TbPtSn (Pnma) by r²SCAN → free-carrier plasma energy without interband screening 3.80 eV, lowest principal unscreened plasma frequency 3.07 eV, lowest plasmon energy 14.17 eV, solar absorptance αs (opaque) 49 %, visible light transmittance of a 10 nm film 36 %, hyperbolic window width 0.00 eV
BaPdAuGaSn (P4/nmm) by r²SCAN → free-carrier plasma energy without interband screening 4.37 eV, lowest principal unscreened plasma frequency 3.00 eV, lowest plasmon energy 11.27 eV, localized surface plasmon resonance quality factor −ε1/ε2 at 633 nm 0.73, solar absorptance αs (opaque) 37 %, visible light transmittance of a 10 nm film 38 %